Within r2SCAN, the point defect Bᵢ× in SrGa₆ (P4/mmm) (28-site supercell, μ_Ga at the Ga-rich limit) (remark: doubtful: it includes the strain energy of another functional's geometry) is found to have a ΔEf of 3.38 eV.